Relaxed structures from a DFT study of a free-standing 0.76 nm thick (111) film of CoSi (P213); 12 atomic layers, unlike faces with the top one Co-terminated and cut 0.71 Å above the next Si layer, with 3 N atoms/nm² adsorbed in an ordered layer on the top face

They can include metastable forms, forms that only their symmetry keeps from distorting, and reference structures, such as a clean host or a free molecule. Many lattices were held, and may come from another functional.

A film (12 Co, 1 N and 12 Si atoms), relaxed in PBEsol:
25
Lattice="6.1989 0 0 3.0995 5.3684 0 0 0 22.4" pbc="T T F"
Si 6.199 3.588 7.576
Co 2.494 0.405 8.432
Co 4.607 1.971 8.432
Co 2.194 3.018 8.432
Si 6.749 1.472 8.939
Si 4.09 4.168 8.938
Si 7.755 5.123 8.939
Co 6.196 3.587 9.896
Si 3.097 1.799 10.091
Co 1.531 0.123 10.842
Co 5.33 1.282 10.842
Co 2.426 3.993 10.842
Si 7.182 2.338 11.63
Si 4.617 3.359 11.629
Si 6.784 5.07 11.63
Co 3.094 1.799 12.322
Si 6.194 0.01 12.509
Co 5.528 2.331 13.48
Co 7.613 3.643 13.481
Co 5.434 4.794 13.479
Si 4.095 0.716 14.315
Si 1.652 1.472 14.316
Si 3.528 3.211 14.314
Co 6.191 0.01 14.612
N 6.191 3.59 14.591

A film (12 Co, 1 N and 12 Si atoms), relaxed in PBEsol:
25
Lattice="6.1989 0 0 3.0995 5.3685 0 0 0 22.4" pbc="T T F"
Si 6.201 3.604 7.601
Co 2.496 0.42 8.476
Co 4.62 1.987 8.476
Co 2.2 3.044 8.473
Si 6.76 1.493 8.987
Si 4.095 4.186 8.982
Si 7.762 5.145 8.975
Co 6.205 3.612 9.912
Si 3.109 1.824 10.131
Co 1.557 0.157 10.867
Co 5.338 1.318 10.881
Co 2.441 4.007 10.861
Si 7.188 2.378 11.672
Si 4.666 3.392 11.681
Si 6.788 5.073 11.656
Co 3.125 1.827 12.372
Si 6.222 0.048 12.565
Co 5.524 2.157 13.425
Co 7.84 3.758 13.364
Co 5.279 4.982 13.389
Si 4.129 0.46 14.143
Si 3.77 3.359 14.149
Si 1.556 1.752 14.278
Co 0.05 0.042 14.811
N 1.001 1.057 15.768

A film (12 Co, 1 N and 12 Si atoms), relaxed in PBEsol:
25
Lattice="6.1989 0 0 3.0995 5.3684 0 0 0 22.4" pbc="T T F"
Si 6.201 3.585 7.6
Co 2.492 0.4 8.465
Co 4.613 1.967 8.464
Co 2.195 3.021 8.464
Si 6.753 1.471 8.972
Si 4.09 4.163 8.971
Si 7.753 5.123 8.972
Co 6.196 3.586 9.918
Si 3.097 1.799 10.116
Co 1.541 0.126 10.861
Co 5.32 1.29 10.862
Co 2.423 3.98 10.862
Si 7.164 2.361 11.67
Si 4.644 3.362 11.67
Si 6.77 5.043 11.668
Co 3.092 1.799 12.346
Si 6.192 0.01 12.537
Co 5.485 2.102 13.424
Co 7.832 3.723 13.423
Co 5.254 4.944 13.422
Si 4.086 0.466 14.147
Si 1.439 1.605 14.149
Si 3.747 3.33 14.15
Co 6.191 0.012 14.935
N 6.2 0.023 16.494

A film (12 Co, 1 N and 12 Si atoms), relaxed in PBEsol:
25
Lattice="6.1989 0 0 3.0995 5.3685 0 0 0 22.4" pbc="T T F"
Si 6.18 3.554 7.591
Co 2.47 0.365 8.457
Co 4.595 1.936 8.467
Co 2.169 2.992 8.459
Si 6.733 1.436 8.979
Si 4.064 4.13 8.968
Si 7.733 5.094 8.974
Co 6.177 3.556 9.897
Si 3.069 1.771 10.113
Co 1.514 0.082 10.839
Co 5.305 1.261 10.867
Co 2.391 3.964 10.859
Si 7.138 2.325 11.682
Si 4.631 3.318 11.691
Si 6.761 5.031 11.668
Co 3.063 1.769 12.326
Si 9.28 5.357 12.555
Co 5.256 4.887 13.329
Co 7.762 3.707 13.407
Co 5.436 2.042 13.483
Si 3.68 3.21 14.146
Si 1.39 1.691 14.26
Si 4.053 0.377 14.427
Co 3.168 5.255 14.733
N 2.361 0.476 15.057

A film (12 Co, 1 N and 12 Si atoms), relaxed in PBEsol:
25
Lattice="6.1989 0 0 3.0995 5.3684 0 0 0 22.4" pbc="T T F"
Si 6.202 3.585 7.553
Co 2.501 0.399 8.441
Co 4.613 1.973 8.441
Co 2.194 3.015 8.441
Si 6.752 1.464 8.931
Si 4.09 4.169 8.931
Si 7.764 5.122 8.931
Co 6.202 3.585 9.871
Si 3.103 1.796 10.101
Co 1.544 0.122 10.824
Co 5.331 1.283 10.824
Co 2.433 3.982 10.824
Si 7.184 2.348 11.644
Si 4.64 3.353 11.644
Si 6.782 5.054 11.644
Co 3.103 1.796 12.339
Si 0.003 0.006 12.499
Co 5.578 2.247 13.387
Co 7.673 3.714 13.387
Co 5.355 4.795 13.387
Si 4.087 0.615 14.322
Si 1.588 1.534 14.322
Si 3.633 3.238 14.322
Co 0.003 0.006 14.588
N 3.103 1.796 15.296

A film (12 Co, 1 N and 12 Si atoms), relaxed in r2SCAN:
25
Lattice="6.1989 0 0 3.0995 5.3684 0 0 0 22.4" pbc="T T F"
Si 6.202 3.585 7.551
Co 2.496 0.407 8.438
Co 4.609 1.964 8.438
Co 2.203 3.016 8.438
Si 6.75 1.469 8.921
Si 4.095 4.169 8.921
Si 7.761 5.118 8.921
Co 6.202 3.585 9.869
Si 3.103 1.796 10.103
Co 1.545 0.124 10.821
Co 5.329 1.283 10.821
Co 2.434 3.98 10.821
Si 7.179 2.347 11.643
Si 4.641 3.358 11.643
Si 6.786 5.051 11.643
Co 3.103 1.796 12.337
Si 0.003 0.006 12.493
Co 5.567 2.268 13.391
Co 7.66 3.693 13.391
Co 5.379 4.794 13.391
Si 4.091 0.633 14.336
Si 1.602 1.521 14.336
Si 3.615 3.233 14.336
Co 0.003 0.006 14.578
N 3.103 1.796 15.315

A film (12 Co, 1 N and 12 Si atoms, net moment 8.1 μB), relaxed in r2SCAN:
25
Lattice="6.1989 0 0 3.0995 5.3684 0 0 0 22.4" pbc="T T F"
Si 6.202 3.585 7.51
Co 2.488 0.403 8.413
Co 4.617 1.96 8.413
Co 2.204 3.025 8.413
Si 6.746 1.458 8.867
Si 4.088 4.177 8.867
Si 7.772 5.12 8.867
Co 6.202 3.585 9.852
Si 3.103 1.796 10.069
Co 1.533 0.105 10.84
Co 5.352 1.282 10.84
Co 2.423 4 10.84
Si 7.184 2.355 11.632
Si 4.646 3.35 11.632
Si 6.777 5.051 11.632
Co 3.103 1.796 12.325
Si 0.003 0.006 12.524
Co 5.563 2.254 13.404
Co 7.675 3.697 13.404
Co 5.369 4.804 13.404
Si 4.075 0.642 14.381
Si 1.618 1.53 14.381
Si 3.615 3.215 14.381
Co 0.003 0.006 14.625
N 3.103 1.796 15.38

A film (12 Co, 1 N and 12 Si atoms), relaxed in r2SCAN:
25
Lattice="6.1989 0 0 3.0995 5.3685 0 0 0 22.4" pbc="T T F"
Si 6.195 3.591 7.593
Co 2.481 0.405 8.471
Co 4.611 1.97 8.462
Co 2.192 3.03 8.46
Si 6.747 1.473 8.968
Si 4.084 4.169 8.972
Si 7.749 5.13 8.964
Co 6.196 3.585 9.896
Si 3.104 1.803 10.117
Co 2.412 3.991 10.838
Co 1.544 0.116 10.867
Co 5.344 1.293 10.859
Si 7.178 2.336 11.672
Si 4.65 3.371 11.688
Si 6.762 5.04 11.693
Co 3.107 1.805 12.32
Si 3.103 5.361 12.558
Co 7.812 3.712 13.325
Co 5.527 2.138 13.411
Co 5.259 4.98 13.488
Si 4.05 0.54 14.142
Si 3.859 3.292 14.253
Si 1.405 1.646 14.441
Co 9.178 5.355 14.737
N 2.347 3.032 15.068

A film (12 Co, 1 N and 12 Si atoms, net moment 7.2 μB), relaxed in r2SCAN:
25
Lattice="6.1989 0 0 3.0995 5.3685 0 0 0 22.4" pbc="T T F"
Si 6.197 3.585 7.539
Co 2.478 0.404 8.445
Co 2.195 3.033 8.443
Co 4.62 1.962 8.453
Si 6.742 1.467 8.913
Si 4.083 4.181 8.902
Si 7.761 5.121 8.908
Co 6.191 3.594 9.897
Si 3.101 1.803 10.077
Co 1.527 0.114 10.88
Co 5.35 1.286 10.886
Co 2.408 4.015 10.871
Si 7.179 2.35 11.659
Si 4.661 3.38 11.69
Si 6.755 5.037 11.696
Co 3.116 1.814 12.296
Si 0.01 0.005 12.589
Co 5.535 2.171 13.426
Co 7.787 3.7 13.361
Co 5.271 4.977 13.501
Si 4.051 0.547 14.174
Si 3.825 3.279 14.282
Si 1.449 1.635 14.431
Co 9.16 5.344 14.79
N 2.346 2.988 15.158
